First-principles data

| Formula | Space group | Method | Formation energy [eV atom⁻¹] | experiment |
|---|---|---|---|---|
| SbPO4 | P21/m | r²SCAN+U | -2.12 | - |
| Mg$_{2}$MoO$_{6}$Zn | R3 | r²SCANh | -2.34 | - |
| B$_{6}$Be$_{5}$Ga$_{4}$S$_{20}$ | I$\bar{4}$ | HSEsol | -0.75 | - |
| LiMn2CuP2 | P-4m2 | r2SCAN meta-GGA | -0.56 | - |
| CrO$_{8}$Ti$_{3}$ | P$\bar{4}$m2 | r²SCAN+U | -2.95 | - |
| RbAg2VS4 | P-42m | DFT (PBE) | -0.68 | - |
| CsMgH3 | R-3m | r2SCAN meta-GGA | -0.34 | - |
| BaLiPdSi | P4/nmm | r2SCAN meta-GGA | -0.45 | - |
| La2MnRuO6 | P21/c | r2SCAN meta-GGA | -2.70 | - |
| AlN$_{4}$PZn$_{2}$ | I$\bar{4}$2m | r²SCANh | -0.81 | - |
| Mn$_{2}$O$_{6}$TaTi | R3 | r2SCAN meta-GGA | -2.65 | - |
| CrMo$_{3}$N$_{4}$ | Pm | r2SCAN meta-GGA | -0.53 | - |
| LiSb$_{2}$Sm | I4/mmm | r2SCAN meta-GGA | -0.96 | - |
| ferric sulphate | R$\bar{3}$ | r²SCAN+U | -1.60 | formation enthalpy -2583 kJ/mol (298.15 K) |
| CrO$_{6}$Y$_{3}$ | R3 | r²SCAN+U | -3.48 | - |
| FeH$_{7}$MnNa | R3m | DFT (PBE) | 0.05 | - |